Simulation summary

Formula	Symmetry	Theory	Remark	Energy of mixing from Cs2GeF2Cl4 and Cs2GeF2Br4 in the I4/mmm structure [meV/atom]
Cs2GeF2Br2Cl2	Fmmm, No. 69	rMS-RPBEl	doubtful: it includes the strain energy of another functional's geometry	2.256